Calculated properties

O2/a-InGaZnO4, clean amorphous surface (non-dissociative adsorption, θ = 0.86 nm⁻²) was studied in ωB97M-V//r²SCAN+rVV10 (remark: not checked against measurements; one small patch, and a learned potential made the glass), where its adsorption energy (negative if bound) equals -0.23 eV.

dissociative electron attachment to gas-phase InBr3(CO) producing InBr3⁻ and CO was studied in ωB97M-V//ωB97X-D3(BJ) (remark: not checked against measurements), where its minimum energy thermochemically required for the reaction at 0 K equals -2.14 eV.